CS14 in R-3m, at 0.5 GPa by rev-vdW-DF2 -> electron effective mass m* 0.50 m₀
BeGa2Te4 in I-4, +2% (001) biaxial strain by PET-OMat-S (machine-learned potential) -> elastic strain energy 4.070 meV/atom, mean in-plane stress (negative in compression) 1.065 GPa
NiAs-type ZrTe by HSE (remark: doubtful: it includes the strain energy of another functional's geometry) -> enthalpy of formation -1.00 eV/atom
CdHgZn2Te4 in Cm, -0.5% (001) biaxial strain by GGA-PBEsol -> calculated band gap Eg 0.36 eV
MgCdGe2As4 in P1 by SevenNet-l3i5+D3(BJ) (machine-learned potential) -> average volume per atom 24.9 Å³ per atom
HfZrMoS6 in P-31c by PET-OMat-S (machine-learned potential) (remark: doubtful: it includes the strain energy of another functional's geometry) -> enthalpy of formation -1.17 eV/atom
Rb3RhClF5 in Cm by GGA-PBEsol (remark: doubtful) -> electron effective mass m* 4.36 m₀
Na2MgZrSeS3 in Pm by BEEF-vdW -> calculated band gap Eg 1.01 eV
BaMn2NP in Cmcm, at 5 GPa by MACE-MPA-0 (machine-learned potential) (remark: not the ground state) -> average volume per atom 14.8 Å³ per atom
KAgGaBO4 in I-4 by SevenNet-l3i5 (machine-learned potential) -> average volume per atom 12.4 Å³ per atom
Pd2Si in P-62m, +1.5% uniaxial strain along [11-20] by r²SCAN -> mean ε_trans -0.664 %
Ti2Te3 in R-3 by GGA-PBEsol -> average volume per atom 23.8 Å³ per atom